Simulation summary

## Mg2CdZn3O6 in Pmmm
PBE+D3(BJ) results
remark: doubtful: it includes the strain energy of another functional's geometry
mixing energy relative to MgZnO2 and CdZnO2 in the Pmmm structure: 34.05 meV per atom